Calculations on one triplet O2 molecule in Si27C18O45H54 model of porous organosilicate glass (SiCOH) with two methyls for every three silicon atoms (at one cell's lowest site, centred 2.6 Å from the nearest atom of the undisturbed glass, closest contact O to H 2.58 Å) with PBE0-D3(BJ) on r2SCAN+rVV10 geometries (remark: not checked against measurements; the glass is a bond-switching model; the search can miss sites where the gas takes an electron or reacts) yield a solution energy (from the free gas, negative if bound) of -0.14 eV.